{"formula": "CaGe6Na2O14", "sg": "C2, no. 5", "xc": "r2SCAN", "electrons per atom (filled shells, Ge 4s)": 0.6, "band centre from the valence band top (filled shells, Ge 4s) [eV]": -7.46, "electrons per atom (filled shells, Ge 4p)": 1.0, "band centre from the valence band top (filled shells, Ge 4p) [eV]": -4.27, "electrons per atom (filled shells, O 2p)": 5.0, "band centre from the valence band top (filled shells, O 2p) [eV]": -2.45}
{"formula": "PuSBr", "sg": "Pmmn", "xc": "r2SCAN+rVV10", "electrons per atom (filled shells, Pu 6d)": 1.9, "electrons per atom (filled shells, Pu 5f)": 5.3, "band centre from the valence band top (filled shells, Pu 5f) [eV]": -0.70, "electrons per atom (filled shells, S 3p)": 4.5, "band centre from the valence band top (filled shells, S 3p) [eV]": -2.87, "electrons per atom (filled shells, Br 4p)": 5.2}
{"formula": "Nb4SnB2P", "sg": "P-6m2", "xc": "r2SCAN", "electrons per atom (filled shells, B 2p)": 2.4, "band centre from the Fermi level (filled shells, B 2p) [eV]": -3.08, "electrons per atom (filled shells, P 3p)": 3.5, "band centre from the Fermi level (filled shells, P 3p) [eV]": -3.91}
{"formula": "Tl3CrSb2Se6", "sg": "C2/m", "xc": "r2SCAN+rVV10", "electrons per atom (filled shells, Tl 6s)": 1.9, "band centre from the valence band top (filled shells, Tl 6s) [eV]": -5.35, "electrons per atom (filled shells, Tl 6p)": 1.0, "electrons per atom (filled shells, Cr 3d)": 4.7, "band centre from the valence band top (filled shells, Cr 3d) [eV]": -2.64, "electrons per atom (filled shells, Sb 5s)": 1.9}
{"formula": "I4Nb", "sg": "Cmc2_1, no. 36", "xc": "r2SCAN+rVV10", "electrons per atom (filled shells, Nb 4d)": 4.0, "band centre from the valence band top (filled shells, Nb 4d) [eV]": -2.63, "electrons per atom (filled shells, I 5p)": 5.1, "band centre from the valence band top (filled shells, I 5p) [eV]": -2.41}
{"formula": "Ag2CuF6", "sg": "P2_1/c, no. 14", "xc": "r2SCAN+U", "electrons per atom (filled shells, Ag 4d)": 9.3, "band centre from the valence band top (filled shells, Ag 4d) [eV]": -2.29, "electrons per atom (filled shells, Cu 3d)": 9.1, "band centre from the valence band top (filled shells, Cu 3d) [eV]": -3.00, "electrons per atom (filled shells, F 2p)": 5.7, "band centre from the valence band top (filled shells, F 2p) [eV]": -3.27}
{"formula": "Al3Ge2RuY3", "sg": "P-62m, no. 189", "xc": "r2SCAN", "electrons per atom (filled shells, Y 4d)": 2.1, "band centre from the Fermi level (filled shells, Y 4d) [eV]": -2.48, "electrons per atom (filled shells, Ru 4d)": 7.5, "band centre from the Fermi level (filled shells, Ru 4d) [eV]": -1.99, "electrons per atom (filled shells, Al 3p)": 2.1, "band centre from the Fermi level (filled shells, Al 3p) [eV]": -3.12}
{"formula": "Mg2MnRhAs2", "sg": "Ibam", "xc": "r2SCAN", "electrons per atom (filled shells, As 4p)": 4.4, "band centre from the Fermi level (filled shells, As 4p) [eV]": -4.06}
{"formula": "NdPtIn", "sg": "P-62m", "xc": "r2SCAN", "electrons per atom (filled shells, Nd 5d)": 2.2, "band centre from the Fermi level (filled shells, Nd 5d) [eV]": -2.52, "electrons per atom (filled shells, Pt 5d)": 9.0, "band centre from the Fermi level (filled shells, Pt 5d) [eV]": -3.33, "electrons per atom (filled shells, In 5s)": 1.2, "band centre from the Fermi level (filled shells, In 5s) [eV]": -5.80}
{"formula": "TiMnIrAl", "sg": "I-4m2", "xc": "r2SCAN", "electrons per atom (filled shells, Al 3p)": 2.7, "band centre from the valence band top (filled shells, Al 3p) [eV]": -3.69}
{"formula": "Ge2In3IrSc3", "sg": "P-62m, no. 189", "xc": "r2SCAN", "electrons per atom (filled shells, Sc 3d)": 1.8, "band centre from the Fermi level (filled shells, Sc 3d) [eV]": -2.25, "electrons per atom (filled shells, Ir 5d)": 8.1, "band centre from the Fermi level (filled shells, Ir 5d) [eV]": -3.08, "electrons per atom (filled shells, In 5s)": 1.0, "band centre from the Fermi level (filled shells, In 5s) [eV]": -6.94}
{"formula": "GaIn14Zn", "sg": "Cmmm, no. 65", "xc": "r2SCAN", "electrons per atom (filled shells, Ga 4s)": 1.4, "band centre from the Fermi level (filled shells, Ga 4s) [eV]": -4.92, "electrons per atom (filled shells, Ga 4p)": 1.7, "band centre from the Fermi level (filled shells, Ga 4p) [eV]": -3.57}
{"formula": "SrCaZn2As3", "sg": "C2/m", "xc": "r2SCAN", "electrons per atom (filled shells, Zn 3d)": 10, "band centre from the valence band top (filled shells, Zn 3d) [eV]": -7.56, "electrons per atom (filled shells, As 4s)": 1.8, "band centre from the valence band top (filled shells, As 4s) [eV]": -10.96, "electrons per atom (filled shells, As 4p)": 4.7, "band centre from the valence band top (filled shells, As 4p) [eV]": -2.70}
{"formula": "Ba3YIrO6", "sg": "R-3c", "xc": "r2SCAN", "electrons per atom (filled shells, Ba 5p)": 5.8, "band centre from the valence band top (filled shells, Ba 5p) [eV]": -12.16, "electrons per atom (filled shells, Y 4d)": 1.3, "band centre from the valence band top (filled shells, Y 4d) [eV]": -3.59, "electrons per atom (filled shells, Ir 5d)": 7.1, "band centre from the valence band top (filled shells, Ir 5d) [eV]": -2.33}
{"formula": "As3Sr", "sg": "C2/m, no. 12", "xc": "r2SCAN+rVV10", "electrons per atom (filled shells, As 4s)": 1.7, "band centre from the Fermi level (filled shells, As 4s) [eV]": -11.28, "electrons per atom (filled shells, As 4p)": 3.7, "band centre from the Fermi level (filled shells, As 4p) [eV]": -3.53}
{"formula": "AuIn4IrY2", "sg": "Amm2, no. 38", "xc": "r2SCAN", "electrons per atom (filled shells, Y 4d)": 2.0, "band centre from the Fermi level (filled shells, Y 4d) [eV]": -2.35, "electrons per atom (filled shells, Ir 5d)": 8.1, "band centre from the Fermi level (filled shells, Ir 5d) [eV]": -2.36, "electrons per atom (filled shells, Au 5d)": 9.5, "band centre from the Fermi level (filled shells, Au 5d) [eV]": -5.35}
{"formula": "CoIrMgSn", "sg": "F-43m, no. 216", "xc": "r2SCAN", "electrons per atom (filled shells, Co 3d)": 8.0, "band centre from the Fermi level (filled shells, Co 3d) [eV]": -1.81, "electrons per atom (filled shells, Ir 5d)": 8.5, "band centre from the Fermi level (filled shells, Ir 5d) [eV]": -2.71, "electrons per atom (filled shells, Sn 5s)": 1.4, "band centre from the Fermi level (filled shells, Sn 5s) [eV]": -8.72}
{"formula": "F15Fe5K3", "sg": "Pbam, no. 55", "xc": "r2SCAN+U", "electrons per atom (filled shells, K 3p)": 6.0, "band centre from the Fermi level (filled shells, K 3p) [eV]": -13.27, "electrons per atom (filled shells, Fe 3d)": 5.9, "band centre from the Fermi level (filled shells, Fe 3d) [eV]": -5.20, "electrons per atom (filled shells, F 2p)": 5.7, "band centre from the Fermi level (filled shells, F 2p) [eV]": -5.37}
{"formula": "Bi2Cl8K", "sg": "Cmmm, no. 65", "xc": "r2SCAN+rVV10", "electrons per atom (filled shells, K 3p)": 6.0, "band centre from the Fermi level (filled shells, K 3p) [eV]": -12.92, "electrons per atom (filled shells, Bi 6s)": 2.0, "band centre from the Fermi level (filled shells, Bi 6s) [eV]": -9.91, "electrons per atom (filled shells, Bi 6p)": 1.8, "electrons per atom (filled shells, Cl 3p)": 5.4}
{"formula": "NpO9Rb3U2", "sg": "P-3m1, no. 164", "xc": "r2SCAN+U", "electrons per atom (filled shells, Np 6d)": 1.6, "band centre from the valence band top (filled shells, Np 6d) [eV]": -3.65, "electrons per atom (filled shells, Np 5f)": 3.6, "band centre from the valence band top (filled shells, Np 5f) [eV]": -1.66, "electrons per atom (filled shells, O 2p)": 4.7, "band centre from the valence band top (filled shells, O 2p) [eV]": -2.69}
{"formula": "MgSrTe2", "sg": "R-3m, no. 166", "xc": "r2SCAN+rVV10", "electrons per atom (filled shells, Te 5s)": 1.9, "band centre from the valence band top (filled shells, Te 5s) [eV]": -10.21, "electrons per atom (filled shells, Te 5p)": 5.4, "band centre from the valence band top (filled shells, Te 5p) [eV]": -1.77}
{"formula": "Al9Pd2Y3", "sg": "Immm, no. 71", "xc": "r2SCAN", "electrons per atom (filled shells, Y 4d)": 2.2, "band centre from the Fermi level (filled shells, Y 4d) [eV]": -2.34, "electrons per atom (filled shells, Pd 4d)": 9.3, "band centre from the Fermi level (filled shells, Pd 4d) [eV]": -4.10, "electrons per atom (filled shells, Al 3p)": 2.2, "band centre from the Fermi level (filled shells, Al 3p) [eV]": -3.30}
{"formula": "AsF6ISe6", "sg": "P2/c, no. 13", "xc": "r2SCAN+rVV10", "electrons per atom (filled shells, I 5p)": 4.8, "band centre from the valence band top (filled shells, I 5p) [eV]": -1.61, "electrons per atom (filled shells, F 2p)": 5.6, "band centre from the valence band top (filled shells, F 2p) [eV]": -4.49}
{"formula": "B2MgO6Pb", "sg": "R-3, no. 148", "xc": "r2SCAN", "electrons per atom (filled shells, O 2p)": 5.0, "band centre from the valence band top (filled shells, O 2p) [eV]": -2.65}
{"formula": "P2Rh5SnY", "sg": "P4/mmm, no. 123", "xc": "r2SCAN", "electrons per atom (filled shells, Sn 5p)": 2.5, "band centre from the Fermi level (filled shells, Sn 5p) [eV]": -4.09, "electrons per atom (filled shells, P 3p)": 3.4, "band centre from the Fermi level (filled shells, P 3p) [eV]": -5.36}
{"formula": "double perovskite CdO6Sr2Te", "xc": "r2SCAN", "electrons per atom (filled shells, Cd 4d)": 9.9, "band centre from the valence band top (filled shells, Cd 4d) [eV]": -6.25, "electrons per atom (filled shells, Te 5s)": 0.7, "band centre from the valence band top (filled shells, Te 5s) [eV]": -9.03, "electrons per atom (filled shells, Te 5p)": 1.2, "band centre from the valence band top (filled shells, Te 5p) [eV]": -4.80}
{"formula": "Au6Cs3KS5", "sg": "P31m, no. 157", "xc": "r2SCAN+rVV10", "electrons per atom (filled shells, Cs 5p)": 6.0, "band centre from the valence band top (filled shells, Cs 5p) [eV]": -8.20, "electrons per atom (filled shells, K 3p)": 6.0, "band centre from the valence band top (filled shells, K 3p) [eV]": -13.42, "electrons per atom (filled shells, Au 5d)": 9.6, "band centre from the valence band top (filled shells, Au 5d) [eV]": -3.16}
{"formula": "CoHC5O4", "sg": "C2/m, no. 12", "xc": "r2SCAN", "electrons per atom (filled shells, O 2p)": 4.7, "band centre from the valence band top (filled shells, O 2p) [eV]": -4.94}
{"formula": "C16H14N4OS", "sg": "P-1", "xc": "r2SCAN+rVV10", "electrons per atom (filled shells, N 2p)": 3.1, "band centre from the valence band top (filled shells, N 2p) [eV]": -4.47, "electrons per atom (filled shells, S 3p)": 4.0, "band centre from the valence band top (filled shells, S 3p) [eV]": -2.86}
{"formula": "Cr2GaMnTe6", "sg": "R3, no. 146", "xc": "r2SCAN+rVV10", "electrons per atom (filled shells, Mn 3d)": 5.4, "band centre from the Fermi level (filled shells, Mn 3d) [eV]": -3.62, "electrons per atom (filled shells, Ga 4s)": 1.2, "band centre from the Fermi level (filled shells, Ga 4s) [eV]": -6.91, "electrons per atom (filled shells, Ga 4p)": 1.9, "electrons per atom (filled shells, Cr 3d)": 4.9}
{"formula": "ORh2Sc6", "sg": "P2_1/c, no. 14", "xc": "r2SCAN", "electrons per atom (filled shells, Sc 3d)": 1.8, "band centre from the Fermi level (filled shells, Sc 3d) [eV]": -1.71, "electrons per atom (filled shells, Rh 4d)": 8.4, "band centre from the Fermi level (filled shells, Rh 4d) [eV]": -2.82, "electrons per atom (filled shells, O 2p)": 5.0, "band centre from the Fermi level (filled shells, O 2p) [eV]": -6.61}
{"formula": "Tutton salt K2Co(SeO4)2·6H2O", "xc": "r2SCAN+U", "electrons per atom (filled shells, Se 4p)": 1.4, "band centre from the valence band top (filled shells, Se 4p) [eV]": -5.78, "electrons per atom (filled shells, O 2p)": 5.0, "band centre from the valence band top (filled shells, O 2p) [eV]": -3.49}